Computed values

AlAg4Sc5 (P4/mmm), (110)-oriented surface, 4.8 Å slab by HSE12 (remark: doubtful: it includes the strain energy of another functional's geometry) → specific surface energy 1.29 J/m²
BeCdSn4Zn2Te8 (P-1) by DFT (r2SCAN) (remark: doubtful: it includes the strain energy of another functional's geometry) → mixing energy relative to CdSn2ZnTe4 and BeSn2ZnTe4 in the C2/m structure 6.788 meV atom⁻¹
Ti3C2Si (P63/mmc) by DFT-PBEsol → lattice parameter along the a axis 3.042 Å, lattice constant c 17.58 Å [experiment: a = 3.06, c = 17.67 Å (MAX phase)]
InBiBa2Se5 (Cmc21), point defect Ti_Bi, 25% Ti-doped by DFT (r2SCAN) → total spin magnetic moment of the cell 1 Bohr magnetons, maximum atom-resolved spin moment 0.864 Bohr magnetons
Al2GaSc3N6 (P3m1), point defect C_N (site 6 of 6), substitution level 1/18 by hybrid DFT (HSE06) (remark: doubtful) → computed largest energy gap near the Fermi level 2.154 eV
Rh2MgSi (Cmcm), (001)-oriented surface, 17.5 Å slab by HISS → E_vac − E_F 3.79 eV
Zr2SSeTe2 (Pm) by DFT (LDA) → electronic density of states near the Fermi level (within about 0.2 eV) 0.209 states/eV per atom
BaSbO2Cl (Cmcm), (100)-oriented surface, 11.6 Å slab by DFT-PBEsol → IP 4.87 eV